Computed values

Formula & Space group & System & Functional & Remark & E$_{f}$ [eV] \\
\hline
W$_{2}$IrCo & P4/mmm & neutral iridium-on-tungsten antisite defect, pure-element reservoirs, 32-atom supercell & r²SCAN & - & -0.10 \\
HfZr2TaN4 & P3m1 & neutral Ta vacancy, 32-atom cell, from the pure elements & MS-B86bl & doubtful: it includes the strain energy of another functional's geometry & 2.40 \\
TiPtSi & Pnma & neutral titanium-on-silicon antisite defect, pure-element reservoirs, 24-atom supercell & PBEsol & - & 2.65 \\
Hf$_{4}$ZrS$_{9}$Se & P3m1 & neutral native hafnium interstitial, pure-element reservoirs, 60-atom supercell & HSE06+D3(BJ) & doubtful: it includes the strain energy of another functional's geometry & -1.09 \\
Ru2PtGa4 & I4/mmm & neutral He interstitial, 28-atom cell, from the pure elements & r2SCAN-L & doubtful: it includes the strain energy of another functional's geometry & 1.16 \\
InAl$_{7}$P$_{3}$As$_{5}$ & Cm & neutral vacant phosphorus site (next to 2 Al and 2 In), pure-element reservoirs, 48-atom supercell & HSE06 & doubtful: it includes the strain energy of another functional's geometry & 3.59 \\
AlBiO4 & Cmmm & neutral Al-on-Bi antisite, 24-atom cell, from the pure elements & PBEsol & - & -2.51 \\
Ca2Cu3ZnGe4 & P-4m2 & neutral Cu-on-Ge antisite (site 2 of 3), 30-atom cell, from the pure elements & PET-OMat-S (machine-learned potential) & - & 0.32 \\
HfZr$_{3}$S$_{6}$Se$_{2}$ & P1 & neutral native selenium interstitial, pure-element reservoirs, 24-atom supercell & HSE06+D3(BJ) & doubtful: it includes the strain energy of another functional's geometry & 1.11 \\
Ti$_{3}$InO & Cmcm & neutral vacant titanium site (15-fold site), pure-element reservoirs, 30-atom supercell & MACE-MPA-0 (machine-learned potential) & - & 1.79 \\
LaPt$_{2}$Zn$_{4}$ & P4$_{2}$/mnm & neutral platinum-on-zinc antisite defect, pure-element reservoirs, 28-atom supercell & PBEsol & - & -0.42 \\
NbW$_{3}$S$_{6}$Se$_{2}$ & P$\bar{6}$m2 & neutral vacant tungsten site (site 2 of 2), pure-element reservoirs, 36-atom supercell & rev-vdW-DF2 & - & 5.61 \\
LiBa$_{3}$Nb$_{2}$O$_{9}$ & P$\bar{3}$m1 & neutral helium interstitial, pure-element reservoirs, 30-atom supercell & r²SCAN & doubtful: the cells may differ in a second way, such as a distortion that only some of them made, so their differences needn't come from the stated change & -0.06 \\
CaPd$_{2}$GeSi & P4/nmm & neutral vacant palladium site (5-fold site), pure-element reservoirs, 30-atom supercell & r2SCAN+SOC & doubtful: it includes the strain energy of another functional's geometry & 1.57 \\
YbRu2Si2 & I4/mmm & neutral Yb vacancy, 25-atom cell, from the pure elements & optB86b-vdW & doubtful: it includes the strain energy of another functional's geometry & 4.50 \\
Hf$_{10}$PtSb$_{5}$ & C2 & neutral vacant hafnium site (15-fold site), pure-element reservoirs, 32-atom supercell & HSE06 & doubtful: it includes the strain energy of another functional's geometry & 2.12 \\
Pd$_{2}$AgSe$_{4}$ & Fd$\bar{3}$m & neutral silver-on-palladium antisite defect, pure-element reservoirs, 56-atom supercell & optB86b-vdW & doubtful: it includes the strain energy of another functional's geometry & 1.08 \\
Ag$_{2}$Sn & P$\bar{6}$2m & neutral vacant silver site (13-fold site), 27-atom cell, Sn-rich growth conditions & vdW-DF2 & doubtful: it includes the strain energy of another functional's geometry & -0.50 \\
BiSeBr & - & neutral Se vacancy in a sheet, 36-atom cell, from the pure elements & r²SCAN & - & 2.13 \\
Zr$_{2}$PdZn$_{2}$ & P4/mbm & neutral zinc-on-palladium antisite defect, pure-element reservoirs, 30-atom supercell & r²SCAN & - & 0.68 \\
Ca$_{3}$LaY$_{3}$Te$_{8}$ & R$\bar{3}$m & neutral vacant calcium site, pure-element reservoirs, 30-atom supercell & PBEsol & - & 2.04 \\
NaAcFeH$_{6}$ & P3m1 & neutral native hydrogen interstitial, pure-element reservoirs, 27-atom supercell & SevenNet-0 (machine-learned potential) & - & 0.04 \\
Ta$_{2}$Mo$_{2}$CN$_{3}$ & P3m1 & neutral vacant molybdenum site (next to 6 N), pure-element reservoirs, 32-atom supercell & MS2 & doubtful: it includes the strain energy of another functional's geometry & 1.82 \\
Pt$_{4}$CuAl$_{7}$ & R3m & neutral oxygen interstitial, pure-element reservoirs, 48-atom supercell & BEEF-vdW & doubtful: it includes the strain energy of another functional's geometry & -1.41 \\